Calculated properties

- clean (0001) surface of ruthenium, reaction Ru(PhEt)(Et-chd) → Ru(PhEt)* + Et-chd* (Ru(PhEt)(Et-chd) = (1-ethyl-1,4-cyclohexadiene)(ethylbenzene)ruthenium) at a full inhibitor layer of bis(dimethylamino)dimethylsilane (bound by SiMe2(NMe2)2 → SiC6H17N2* + ½ H2; 1.9 per nm²), at a gas pressure of 10 Pa, in a 1.57 nm² simulation cell: transition-state theory on rev-vdW-DF2//r2SCAN+rVV10 (remark: not checked against measurements; a by-product's leaving isn't counted; a higher saddle may lie on the way; a spectator ligand has slipped on or left its metal; from a constrained structure, not a true saddle; the inhibitors move aside, over an unknown barrier; with estimated vibrations) log10 of the net rate per site in s⁻¹ at 150 °C, ignoring competing reactions -33.2, log10 of the net rate per site in s⁻¹ at 250 °C, ignoring competing reactions -26.9, log10 of the net rate per site in s⁻¹ at 350 °C, ignoring competing reactions -22.6
- bare Cu(111), reaction Hf(OiPr)4 → C12H27HfO4* + H* (by C-H scission; Hf(OiPr)4 = tetraisopropoxohafnium) at a full inhibitor layer of acetylacetone (enol) (bound by Hacac → C5H7O2* + ½ H2; 2.7 per nm²), 1.48 nm² cell: r2SCAN+rVV10 (remark: not checked against measurements; a product has no bond to the surface, and might desorb; the inhibitors move aside, over an unknown barrier) reaction energy with the products still adsorbed, referenced to the separated reactants -1.42 eV
- polar orthorhombic (Pca21) HfO2 with Sc on 3.12% of the cation sites and Ta on 3.12% of the cation sites, all stresses relaxed to zero, one SQS model Hf30ScTaO64, homogeneous (not domain-wall) switching with polar and spacer layers swapped: r2SCAN+rVV10 transition-state cell volume normalised by the number of cation sites 35.08 Å³, calculated energy band gap (at the transition state) 4.77 eV
- polar orthorhombic (Pca21) Hf0.5Zr0.5O2 with Ti on 6.25% of the cation sites, Hf15Zr15Ti2O64 SQS supercell, one configuration, matched to the polar phase's (001) plane at 0% biaxial strain, own lowest-energy orientation: DFT-PBEsol (remark: not checked against measurements) calculated energy band gap (counting any defect levels) 3.02 eV
- GaAl7N8 [Cm], boron on the aluminum site (B_Al), at the 4b lattice site of an ordered alloy, with 4 nitrogen neighbours averaging 1.89 Å from the site, atoms exchanged with the pure elemental phases: r2SCAN with HSE06 band edges (remark: not checked against measurements) E_form (E_F at midgap) 2.53 eV, lowest-formation-energy charge state at midgap 0.00 e
- reaction SiF* → F* + Si* on Ru/Si-terminated CsCl-type RuSi(110): optB88-vdW//rev-vdW-DF2 (remark: not checked against measurements) ΔE of reaction with adsorbates at infinite separation 0.78 eV
- H-covered Si(001)-2×1, with one Sn atom just under the site, reaction H* + H* → H2(g) (recombinative desorption) at the two atoms of one dimer (Si-H and Si-H), 2.36 nm² slab cell: rev-vdW-DF2//r2SCAN+rVV10 (remark: not checked against measurements) net reaction energy to the desorbed, separated products 1.88 eV, reaction energy ΔE before by-product desorption, products adsorbed 1.82 eV, E_des of the gaseous product 0.07 eV
- 6-cation-layer unsupported (112) slab of anatase TiO2 (space group I41/amd), 29 Å² surface cell, 1 NH3 added to each of the top and bottom faces: r2SCAN+rVV10 (remark: not checked against measurements) interlayer relaxation between cation layers 1 and 2 relative to the bulk (numbered from the surface, averaged over both faces) -1.8 %, interlayer relaxation between cation layers 2 and 3 relative to the bulk (numbered from the surface, averaged over both faces) -0.2 %, interlayer relaxation between cation layers 3 and 4 relative to the bulk (numbered from the surface, averaged over both faces) -0.5 %
- 4-monolayer-thick WSe2 film stacked AbA/BcB/CbC/AcA from bottom to top, stacking notation starts at the bottom, capitals mark anions: rev-vdW-DF2 (remark: not checked against measurements) interlayer distance between the facing atomic planes of layers 1 and 2 from the bottom 3.183 Å, interlayer distance between the facing atomic planes of layers 2 and 3 from the bottom 3.175 Å, interlayer distance between the facing atomic planes of layers 3 and 4 from the bottom 3.183 Å
- reaction CoCp(CO)2* → Co(cyclo[CCHCHCHCH])(CO)2* + H* on Si-terminated CoSi2(111) precovered with 16.1 Si per nm², simulation cell of 1.49 nm² in the surface plane: harmonic transition-state theory on r2SCAN+rVV10//rev-vdW-DF2 (remark: the same calculation in rev-vdW-DF2 missed its lab check on clean surfaces' barriers; the barrier may be too high, as the path starts above the reactants' lowest state; the barrier may be too low, as DFT didn't follow the whole path; may be too fast, as any rise to the separated fragments isn't counted) lg(k_fwd/s⁻¹) at 200 °C 4.2, lg(k_fwd/s⁻¹) at 300 °C 5.8, lg(k_fwd/s⁻¹) at 400 °C 7.0, log10 of the probability of reaction per surface impingement from the gas at 300 °C -2.9
- non-crystalline SiCN hydrogenated to 39 at.% H (cell formula Si36N22C28H54), one Ar atom, saddle point at a single cell's diffusion bottleneck, whose center is 1.81 Å from the closest atom of the guest-free glass, closest contact d(Ar–H) = 2.62 Å: r2SCAN+rVV10 (remark: the glass is a bond-switching model) harmonic vibrational frequency of the guest's highest mode with the glass atoms frozen 140 1/cm, 2nd highest harmonic eigenfrequency of the guest with the glass immobilised 80 1/cm
- (2×1)-reconstructed Si(100) surface with each dimer capped by one NH2 and one H and all NH2 on the same side of the row, band of the antisymmetric N-H stretch of NH2 bonded to Si (the lower in wavenumber of 2 such; one mode per cell) at the reacting site after the step N-H* + MoO2Cl2 → N-MoO2Cl* + HCl, lateral cell size 1.2 nm²: r2SCAN+rVV10 (remark: not checked against measurements; this method's intensities are noisy on Si and Ge, and weak ones by twofold or more; the product may have lower forms) infrared intensity I_⊥ (per cell, field perpendicular to the surface plane) 2.3 km/mol
- two-atom system of uncharged Na and Rb in free space, lowest-lying state found, unrestricted orbitals: scalar-relativistic r2SCAN 2M_S at R = 0.2 Å 2, 2M_S at R = 0.25 Å 2, 2M_S at R = 0.7 Å 2, 2M_S at R = 0.8 Å 2, 2M_S at R = 0.9 Å 0.00, 2M_S at R = 1 Å 0.00
- gaseous Mo(C2H4)(CO)3, name: tricarbonyl(ethylene)molybdenum: ωB97M-V//ωB97X-D3(BJ) energy change on structural relaxation of the cation after vertical ionization -0.36 eV, energy change of the anion on relaxation from the neutral geometry -0.19 eV
- fluorinated β-Ga2O3(010), with 11.6 F per nm², ligand transfer F* + AlCl(CH3)2 → Cl* + AlF(CH3)2, which hands Cl to a top Ga atom (originally bonded to 3 F and 2 O; already with 1 Cl in place of as many F), 1.37 nm² cell: rev-vdW-DF2//r2SCAN+rVV10 (remark: r2SCAN+rVV10 missed its lab check on barriers; a higher saddle may lie on the way; the surface is metastable, as it has a lower form) activation energy from the adsorbed state 0.46 eV, relative energy of the transition state, with the separated reactants as zero -1.30 eV
- HfO2:Cd (Pca2₁, 3.12% cation-site substitution, 1.56% of O sites vacant for charge balance), zero stress, single Hf31CdO63 SQS, single domain, axis 1 ∥ long axis, axis 3 ∥ P (fluorite reference): DFT-r2SCAN (remark: not checked against measurements) 33 component of the piezoelectric strain tensor d -1.3 pm/V, 31 component of the piezoelectric strain tensor d -3.2 pm/V, 32 component of the piezoelectric strain tensor d -2.0 pm/V, 15 component of the piezoelectric strain tensor d -2.9 pm/V, 24 component of the piezoelectric strain tensor d 6.4 pm/V, piezoelectric strain coefficient d33,f of a laterally clamped film, along c -2.84 pm/V